DFT results

formula  space group  case  theory  remark  result  experimental value
Ba2Zn2Ge  C2/c  using the Ba2Zn2Sn cell parameters  HSE06  doubtful  density of states within about 0.2 eV of the Fermi energy 0.529 states/eV per atom  -
Kr (krypton)  P63/mmc  under uniaxial strain of +1% in the [1-100] direction  ωB97X  -  theoretical energy band gap 12.91 eV  unstrained Kr (solid, Fm-3m): band gap 11.7 eV
La4Pb2O  I4/mmm  under uniaxial strain of -2.4% in the [100] direction  PBEsol  -  average volume per atom 28.9 A^3/atom  -
B4SbAs3  P-43m  -  r²SCAN  -  Poisson's ratio (Hill) 0.145; empirically estimated Vickers hardness 18.19 GPa; polycrystalline longitudinal sound velocity 7.282 km s⁻¹; vt (polycrystal) 4.693 km s⁻¹; elastic-constant Debye temperature TD 624.9 K  -
CdGeBi2  I-42d  using the HgGeBi2 cell parameters  PBEsol  -  density of states within about 0.2 eV of the Fermi energy 0.122 states/eV per atom  -
V2Rh3  I4/mmm  -  RPA@r²SCAN  -  ΔHf -0.33 eV per atom  -
Ta3MoN2  P3m1  (0001) plane strained biaxially by -3%  r²SCAN+SOC  -  average volume per atom 12.8 A^3/atom  -
GePtS2Te2  P-3m1  -  r²SCAN+rVV10  -  theoretical energy band gap 0.00 eV  -